1. Si vacancy holding 2 added H near the interface of SiO2 on Si0.75Ge0.25(001) with the in-plane lattice of Si, 0.9 Å from interface 1 on the Si0.75Ge0.25 side: TASK (remark: one site in one model; one charge is only metastable; includes a wider rearrangement of the stack; the same calculation in HSE06 missed its lab check) E_t − E_v (+1/0), Si0.75Ge0.25 -1.77 eV
2. Ge interstitial near the interface between HfO2/SiO2 and Si0.75Ge0.25(001) strained to Si, 1.4 Å into the amorphous SiO2 from interface 4, the lower (001) face of Si0.75Ge0.25 against SiO2, bonded to 3 O at charge +2, bonded to 1 H + 1 O + 2 Si at charge 0: r²SCAN (remark: one site in one model; one charge is only metastable; the defect moves or rebonds away from this site; not converged with the cell's size; its depth differs with its charge; the same calculation in HSE06 missed its lab check) E_t − E_v (+1/0), Si0.75Ge0.25 -2.15 eV
3. B on Si's site with added H near the interface of pseudomorphic Si0.75Ge0.25 on Si(001), 0.7 Å into the Si0.75Ge0.25 from interface 1: HSE06 (remark: one site in one model; one charge is only metastable; the passivant doesn't stay bonded at the defect; this method missed its lab check) E_t − E_v (0/-1), Si0.75Ge0.25 1.72 eV, E_t − E_v (0/-2), Si0.75Ge0.25 1.09 eV